Q: What does r2SCAN give for the (001) surface of CaPtAl in Pnma (ending in Ca over Pt)?
A: The E_surf is 1.2 J/m2.

Q: What does r2SCAN give for a (010)-oriented CuGa2O10Se3 surface in #53 (terminated by half a plane of O, with Se, Ga, 2 O, half a plane of O and O beneath)?
A: The E_surf is 0.5 J/m2.

Q: What does r2SCAN give for a (001)-oriented Ti3B4 surface in #71 (Ti-terminated, with B beneath)?
A: The E_surf is 2.3 J/m2.

Task: estimate the r2SCAN result for a (311)-oriented B1 cadmium oxide surface (terminated by half a plane of O, with Cd beneath).
Answer: E_surf 1.1 J/m2
In experiments on CdO (Fm-3m), the mean surface energy is 0.5 J/m² (rough surface enthalpy from heat of dissolution of powder, heat of solution calorimetry).

Q: What does r2SCAN give for the (0001) surface of LaZnGa in P63/mmc (ending in half a plane of La over ZnGa)?
A: The E_surf is 1.2 J/m2.

Task: estimate the r²SCAN+rVV10 result for a (0001)-oriented ScAgP2Se6 surface in #163 (terminated by 3 Se, with P beneath).
Answer: E_surf 0.1 J/m2

Q: What does r2SCAN give for a (010)-oriented GaCo3 surface in #59 (terminated by half a plane of Co, with CoGa beneath)?
A: The E_surf is 1.9 J/m2.

Q: What does r²SCAN+U give for a (001)-oriented UFeSr2O6 surface in #14 (terminated by half a plane of Sr2O2, with 2 O beneath)?
A: The E_surf is 1.1 J/m2.